Calculated properties

formula & symmetry & case & theory & remark & result \\
\hline
Si-for-Ru substitution in a stack of amorphous Al$_2$O$_3$ between Ru(0001) electrodes & - & electrode surface layer at interface 1, local coordination 1×O + 9×Ru, areal concentration 10.5×10¹³ cm⁻² & LAK & one site in one model & QTAIM atomic charge of Si 0.96 e \\
zinc-blende CdTe & F-43m & interstitial Si & r²SCAN+rVV10 & the guest may have taken a host atom's site & Bader charge of the Si atom in charge state +4 0.83 e \\
Si on Mo's site in a stack of monoclinic HfO2(010) between Mo(110) electrodes & - & in the electrode's outer plane at interface 1, at a site bonded to 10 Mo + 1 O, 9.4×10¹³ per cm² & DFT (PBEsol) & one site in one model & QTAIM atomic charge of Si -0.42 e \\